{"compound": "MgNiPdO₄", "space_group": "#74", "method": "r2SCAN+U", "average Mg vibrational frequency ωav [cm-1]": 332, "average Ni vibrational frequency ωav [cm-1]": 235, "average Pd vibrational frequency ωav [cm-1]": 271, "average O vibrational frequency ωav [cm-1]": 470}
{"compound": "CsHoS2", "space_group": "R-3m", "system": "at 300 K", "method": "r2SCAN+rVV10", "upper cut-off frequency enclosing 50% of the integrated spectral thermal conductivity κ(ω) [cm-1]": 50, "upper cut-off frequency enclosing 90% of the integrated spectral thermal conductivity κ(ω) [cm-1]": 107}
{"compound": "Sc₂Se₂S", "space_group": "#12", "method": "r2SCAN + SOC", "remark": "The undoped crystal's own electrons and holes change the coefficient by 10 μV/K or more up to 10¹⁸ per cm³ at 900 K, and the second set's often at heavier doping and lower temperature too. Those values hang on the gap, and on giving electrons and holes the same relaxation time. r2SCAN usually makes a gap too narrow. HSE06 gives these bands a gap of 1.41 eV", "intrinsic charge-carrier density (ni, 600 K) [cm^-3]": 9.6e+15, "intrinsic charge-carrier density (ni, 900 K) [cm^-3]": 3.7e+17}
{"compound": "AuO", "space_group": "#15", "system": "electrons in the conduction band", "method": "HSE06 + SOC", "S at carrier concentration 1e+18 cm⁻³ and T = 900 K [uV/K]": 20, "S at carrier concentration 1e+19 cm⁻³ and T = 900 K [uV/K]": 15, "S at carrier concentration 1e+20 cm⁻³ and T = 900 K [uV/K]": -30, "S at carrier concentration 1e+21 cm⁻³ and T = 900 K [uV/K]": -112}
{"compound": "MgHgSn₂P₄", "space_group": "#82", "method": "r2SCAN+rVV10 and r2SCAN", "Frohlich constant for electrons": 0.152, "binding energy of the electron polaron [meV]": 4.8, "electron polaron effective mass [m_0]": 0.095, "Fröhlich α (holes)": 0.368, "polaron binding energy for holes [meV]": 12, "average LO phonon energy [meV]": 32}
{"compound": "Sr3Sn2O7", "space_group": "Cmcm", "method": "r2SCAN", "axial strain εa (%) at a volume strain of 1%": 0.33, "per cent change in b-axis length for a unit-cell volume change of 1 per cent": 0.30, "linear strain along c (%) per 1% increase in volume": 0.37}
{"compound": "Al₄SbAs₃", "space_group": "#215", "system": "electrons in the conduction band", "method": "PBEsol on HSE06 bands", "DOS effective mass including valley degeneracy at room temperature [m_0]": 0.21, "band-edge effective density of states at room temperature [×10¹⁹ per cm³]": 0.24, "calculated Seebeck coefficient S at room temperature and 1 × 10¹⁸ cm⁻³ [uV/K]": -240, "calculated maximum power factor S²σ at room temperature [μW/(cm K²)]": 12, "high-frequency dielectric constant": 9.00, "εs": 10.8}
{"compound": "K2NiF4-type K₂ZnF₄", "method": "r2SCAN", "maximum phonon wavenumber [cm-1]": 514, "zone-center wavenumber νLO of the highest longitudinal mode [cm-1]": 479, "centroid of the phonon DOS [cm-1]": 202, "Debye temperature from the mean phonon frequency [K]": 387, "maximum phonon gap width Δω_max [cm-1]": 0, "phonon zero-point energy EZP [meV atom⁻¹]": 37.6}
{"compound": "NaGaCr₂O₈", "space_group": "#12", "method": "r2SCAN", "low-frequency dielectric constant": 8}
{"compound": "SrFe₂(SeO₃)₄", "space_group": "#10", "system": "at 600 K", "method": "r2SCAN+U", "frequency at 50% cumulative lattice thermal conductivity for 100 nm grains [cm-1]": 55, "frequency at 90% cumulative lattice thermal conductivity for 100 nm grains [cm-1]": 230}
{"compound": "ZnScInS4", "space_group": "Imma", "method": "r2SCAN", "first-neighbor distance r(Zn–S) [Å]": 2.36, "first-neighbor distance r(Sc–S) [Å]": 2.58, "first-neighbor distance r(In–S) [Å]": 2.61}
{"compound": "SnGeSe₂", "space_group": "#26", "method": "r2SCAN+rVV10 and r2SCAN", "elastic constant C44 [GPa]": 21.7, "elastic constant C55 [GPa]": 18.3, "elastic constant C66 [GPa]": 36.1}
{"compound": "Al₃CrO₆", "space_group": "#7", "method": "r2SCAN+U", "remark": "without LO-TO splitting", "maximum zone-center phonon frequency (no LO-TO splitting) [cm-1]": 778}
{"compound": "Ba₂MgZrS₅", "space_group": "#36", "system": "at 300 K", "method": "r2SCAN+rVV10", "frequency at 50% cumulative lattice thermal conductivity for 100 nm grains [cm-1]": 50, "frequency at 90% cumulative lattice thermal conductivity for 100 nm grains [cm-1]": 135}
{"compound": "NaYMgWO₆", "space_group": "#4", "system": "at 600 K", "method": "r2SCAN", "a-axis κph within one 100 nm crystallite [W/m-K]": 2.2, "lattice thermal conductivity κL of an individual 100 nm crystallite along the b axis [W/m-K]": 2.3, "κL along c in a single 100 nm grain [W/m-K]": 1.9}
{"compound": "LaY₃Se₆", "space_group": "#11", "method": "r2SCAN+rVV10", "mean onsite force constant of the lanthanum atoms [N/m]": 103, "mean onsite force constant of the yttrium atoms [N/m]": 120, "mean onsite force constant of the selenium atoms [N/m]": 98}